First-principles data

Crystal & Symmetry & Case & Functional & Result \\
\hline
Hf$_2$Pt$_6$C & Fm-3m & using the Hf$_2$Rh$_6$C cell parameters & PBEsol+SOC & density of states within about 0.2 eV of the Fermi level 0.706 states/eV per atom \\
GeC & P3m1 & - & PET-OMat-S (machine-learned potential) & volume 13.1 Å³ per atom \\